First-principles data

Calculations on Co6 Nb2 Ta5 in R-3m, rhombohedral with r²SCAN yield a Fermi-level density of states g(E_F) in the presence of SOC of 1.00 per eV per atom and an E_coh (SOC) of 6.14 eV/atom.

Calculations on tin diselenide in I-42d, tetragonal with r²SCAN+rVV10 yield an average QTAIM charge of Sn of 1.26 e and an average QTAIM charge of Se of -0.63 e.

With r²SCAN, we obtain for Ga2 Ir2 La1 Sc1 in P-3m1, trigonal a first-neighbor distance r(Ir–Ga) of 2.52 Å, a first-neighbor distance r(Sc–Ga) of 2.87 Å and a first-neighbor distance r(La–Ir) of 3.30 Å.

Calculations on FeIr2Pt in I-4m2 with r²SCAN (remark: metallic, and in good metals electrons carry most of the heat) yield a B/G of 2.05, a compressional wave velocity of 5.05 km s⁻¹, a transverse sound velocity of 2.75 km s⁻¹, a mean acoustic wave velocity of 3.06 km s⁻¹, a θ_Debye of 378 K and an amorphous limit of the lattice thermal conductivity of 1.0 W/mK.

Calculations on ZrAsSe in Immm with r²SCAN yield an average QTAIM charge of Zr of 1.83 e, an average QTAIM charge of As of -0.83 e and an average QTAIM charge of Se of -1.01 e.

With r²SCAN+rVV10, we obtain for Nb1 Se4 W1 in P-6m2, hexagonal a Fermi-level density of states of 0.13 per eV per atom.

With r²SCAN+rVV10 shifted to the HSE06 gap, we obtain for Cs1 I6 Pu1 Y1 in P312, trigonal a computed absorption threshold measured from the band-gap energy of 0.03 eV, a direct-transition absorption onset at α = 10 × 10⁴ cm⁻¹ of 1.52 eV, a direct absorption coefficient at 589 nm of 3.6 per μm and a limiting efficiency of a 0.5-micrometre-thick solar cell based on the direct absorption spectrum of 25.6 %.

With r²SCAN, we obtain for Ca4Ga2Al in R-3m a reflectance at 450 nm of 59 %, a reflectance at 550 nm of 60 %, a reflectance at 633 nm of 57 % and a reflectance at 650 nm of 57 %.

With r²SCAN, we obtain for Ga3 Ta1 Zn3 in R-3m, rhombohedral a computed band-gap energy of 0.00 eV.

Calculations on Cu2 O2 S2 Sr2 Zn1 in I4/mmm, tetragonal with r²SCAN yield a shear modulus μ of 48.1 GPa, a Young's modulus E of 122 GPa, a negative ratio of transverse to axial strain of 0.27, a mass per unit volume of 5.44 g/cm3, a bulk modulus −V(∂P/∂V) of 84.3 GPa and a Ranganathan–Ostoja-Starzewski anisotropy index of 0.25.

With r²SCAN, we obtain for Hf1 P1 Te1 in Immm, orthorhombic a compression modulus of 79 GPa.

With r²SCAN, we obtain for Ho1 Ir2 in Fd-3m, cubic a Fermi-level density of states g(E_F) in the presence of SOC of 0.64 per eV per atom.